Sc3Co (P63/mmc), on the lattice of Sc3Sn by HSE06 hybrid DFT → net spin moment 0.05 μB/atom
VPd3Au2 (Cmmm, orthorhombic) by r2SCAN meta-GGA (remark: not the ground state) → net spin moment 0.35 μB/atom